{"compound": "Ag2TeO3", "space_group": "P2_1/c", "method": "HSEsol", "E_f [eV/atom]": -0.6}
{"compound": "CaPtF6", "space_group": "R-3", "method": "r2SCAN+rVV10", "E_f [eV/atom]": -2.6}